DFT results

compound  space group  system  functional  vertical position with respect to the bulk-terminated step edge (positive upward) [Å]  lateral offset from the unrelaxed step edge toward the lower terrace [Å]  d_min(H-Rh) [Å]
Rh  Fm-3m  atomic H adsorbate on the (111)-oriented surface, unreconstructed, with the B step (close-packed, with a triangular microfacet), on the vicinal (332) surface with terraces 12.3 Å wide, one H per 8.0 Å of step, with H at the step, bonded to 1 Rh of the terrace, 2 Rh of the step's foot and 1 Rh of the step's edge  PBEsol  -1.03  1.63  1.88